Simulation summary

| Compound | Symmetry | Case | Functional | Result |
|---|---|---|---|---|
| orthorhombic Y3Ni | Pnma | (010)-oriented surface | r²SCAN | r²SCAN adsorption energy of O -3.719 eV |
| orthorhombic Hf2Ti3Ge4 | Pnma | (010)-oriented surface | r²SCAN | surface energy 1.77 J/m2 |